Computed values

amorphous InGaZnO4, In atom (neighbours O at 2.05, 2.10, 2.13, 2.15 and 2.25 Å; nearest metal Ga at 3.04 Å; 4.07 Å from the defect) at an O vacancy (charge +1; the missing O was bonded to 1 In, 1 Ga and 1 Zn; nearest metals In at 1.9 Å, Zn at 2.1 Å, Ga at 2.3 Å, In at 3.0 Å and In at 3.4 Å) | HSE06 on r2SCAN geometries (remark: not checked against measurements; a learned potential made the glass; it may ionize in a larger cell; this method's Ga and In couplings were 30 to 70% too small in two measured radicals; the isotropic part lacks core polarization; this form is never the stable one in HSE06) | a_iso(¹¹⁵In): 76.2 MHz | smallest-magnitude principal value of the ¹¹⁵In hyperfine tensor: 75.0 MHz | intermediate-magnitude principal value of the ¹¹⁵In hyperfine tensor: 75.3 MHz | ¹¹⁵In A-tensor principal value (largest by absolute value): 78.4 MHz